Within r²SCAN+SOC, a neutral H interstitial in La3ScO [Pm-3m] (35-atom cell) is found to have a density of states within about 0.4 eV of the Fermi level of 0.916 states/eV per atom.
A neutral vacant palladium site (13-fold site) in Pd8Si2S [P-1, no. 2] (33-site supercell) was studied in PBEsol (remark: doubtful: it relaxed to a cell whose proportions differ from the given one's by over 8%), where its density of states within about 0.4 eV of the Fermi level equals 0.398 states/eV per atom.